First-principles data

Calculations on a Zn atom (bonded to 4 O at 1.88 to 1.96 Å) in amorphous 1:4:1 indium-gallium-zinc oxide (defect-free, melt-quenched sample 1) with LAK on r2SCAN geometries (remark: such values missed their lab check; a learned potential made the glass) yield a ⁶⁷Zn quadrupole coupling constant (C_Q) of -15.1 MHz.